Simulation summary

crystal, space group, system, method, result
ScAgO₂, "P6₃/mmc, hexagonal", +0.5% biaxial strain in the (0001) plane, GGA-PBEsol, lattice parameter along the a axis 3.205 Å; cell parameter along the c axis 12.27 Å; mass per unit volume 5.625 g/cm³; mean nearest-neighbor separation 2.069 Å; shortest O–neighbor distance in the first coordination shell 2.056 Å; first-shell O bond distance (max.) 2.108 Å
MgCaZn₃O₅, "Imm2, orthorhombic", -, r²SCAN, lattice parameter along the a axis 3.330 Å; unit-cell parameter b 3.342 Å; cell parameter along the c axis 22.97 Å; mass per unit volume 4.422 g/cm³; mean nearest-neighbor separation 2.005 Å
Te₂As₂S, "R3̄m, rhombohedral", at 2 GPa, rev-vdW-DF2, lattice parameter along the a axis 3.891 Å; cell parameter along the c axis 27.92 Å; mass per unit volume 5.949 g/cm³; mean nearest-neighbor separation 2.750 Å; shortest As–neighbor distance in the first coordination shell 2.723 Å; first-shell As bond distance (max.) 2.790 Å
CdBe₄SSe₄, "I4̄m2, tetragonal", -, HSE, lattice parameter along the a axis 3.691 Å; cell parameter along the c axis 27.08 Å; mass per unit volume 4.468 g/cm³; mean nearest-neighbor separation 2.250 Å